First-principles data

* orthorhombic AsHfRh (Pnma): r2SCAN+SOC (remark: doubtful) electronic density of states near the Fermi level (within about 0.4 eV) 0.211 states/eV per atom
* monoclinic ordered Sn0.4Ge0.6 (C2/m), Si substituting for Ge (site 2 of 3), 1 in 18: HISS electronic density of states near the Fermi level (within about 0.4 eV) 0.037 states/eV per atom